Simulation summary

Within HSE06 hybrid DFT, a Si atom (bonded to 4 O at 1.59 to 1.77 Å; 1.8 Å from the defect's centre; 4.2 Å into the amorphous Si4O5N2 from the interface) at an N vacancy (charge +1; 3.0 Å into the amorphous Si4O5N2 from the interface) in a stack of Si4O5N2/Si(001) (remark: one small model of the interface; atoms move off their sites) is found to have an intrinsic-atomic-orbital (IAO) charge of Si (ground state) of 1.82 e.